Simulation summary

Q: What does r²SCAN give for cubic NaZn<sub>13</sub> intermetallic (space group #226)?
A: The G-modulus is 57.1 GPa, the Young's modulus is 138 GPa, the Poisson ratio is 0.21, the ρ is 6.60 g/cm³, the bulk modulus under hydrostatic loading is 79.6 GPa and the universal anisotropy is 0.17.

Q: What does r²SCAN give for FeNi4 (space group I4/m)?
A: The Fe local moment is 3.09 Bohr magnetons and the Ni local moment is 0.77 Bohr magnetons.

Task: estimate the r²SCAN result for tetragonal La<sub>2</sub>RhAl<sub>7</sub> intermetallic (space group #115).
Answer: imaginary part of the interband dielectric function at 3 eV 14 and imaginary part of the interband dielectric function at 5 eV 7.6

Task: estimate the r²SCAN result for BaPdPtGa2 (space group P4/nmm).
Answer: atomic volume 21 Å3/atom

Q: What does r2SCAN+U give for monoclinic silver copper aluminum oxide Ag<sub>2</sub>CuAlO<sub>4</sub> (space group #10)?
A: The theoretical lowest direct bandgap is 0.90 eV.

Q: What does r2SCAN+rVV10 give for monoclinic Br<sub>4</sub>NaSb (space group #5)?
A: The in-plane effective electron mass m*<sub>e</sub>,∥ is 0.56 m_e, the electron DOS mass m<sub>de</sub> is 2.5 m_e, the N<sub>c</sub> at 300 K is 9.9e+19 cm^-3, the ΔE to next CB is 0.57 eV, the hole mass is 2.2 m_e and the in-plane hole effective mass is 1.9 m_e.

Task: estimate the r²SCAN result for orthorhombic Pd<sub>3</sub>Ag<sub>4</sub> intermetallic (space group #71).
Answer: maximum ρλ over the transport axes 18.4 ×10⁻¹⁶ Ω m²

Task: estimate the r2SCAN+rVV10 result for monoclinic C<sub>7</sub>H<sub>12</sub>Cl<sub>6</sub>N<sub>6</sub>O<sub>6</sub> (space group #5).
Answer: bulk modulus B 20 GPa

Task: estimate the r²SCAN result for hexagonal potassium copper selenide KCuSe (space group #194).
Answer: K 3p electron count per atom (filled states) 6.0, occupied K 3p band centre relative to the VBM -14.92 eV, Cu 3d electron count per atom (filled states) 9.8, occupied Cu 3d band centre relative to the VBM -2.41 eV, Se 4p electron count per atom (filled states) 5.1 and occupied Se 4p band centre relative to the VBM -3.59 eV

Task: estimate the r²SCAN result for monoclinic La<sub>2</sub>IrPd intermetallic (space group #11).
Answer: Pd 4d electron count per atom (filled states) 9.2 and band center ε_4d − E<sub>F</sub> of occupied Pd states -3.30 eV

Q: What does r2SCAN+rVV10 give for tetragonal CuPS<sub>4</sub>Sr (space group #82)?
A: The hydrostatic pressure coefficient of the energy gap is -71.3 meV/GPa, the theoretical band-gap deformation potential dE_g/d ln V is 2.34 eV, the theoretical volume deformation potential of the minimum direct band gap is 2.32 eV and the bulk modulus under hydrostatic loading is 32.9 GPa.

Task: estimate the r2SCAN shifted to the HSE06 gap result for Pb6CdTeO10 (space group C2221).
Answer: n<sub>∞</sub> 2.32, electronic dielectric constant 5.36, real part of the complex refractive index at 589 nm 2.43, birefringence in the long-wavelength limit 0.029, birefringence Δn at 589 nm 0.042 and Abbe coefficient 14